{"formula": "Si3Ge (P-4m2) with Be on 6.25% of the Ge sites (7.5×10²⁰ cm⁻³)", "case": "ordered alloy, periodic array of neutral dopants, at the undoped r2SCAN lattice, no spin-orbit coupling", "xc": "HSE06 on r2SCAN geometries", "remark": "this method missed its lab check", "optical (conductivity) effective mass of holes [m_e]": 0.374, "Drude plasma frequency [eV]": 2.36}